First-principles data

At the HSEsol level, Hf4CuSi [P4/mcc] shows a D(E) averaged from about 0.4 eV below to about 0.4 eV above E_F of 0.722 states/eV per atom.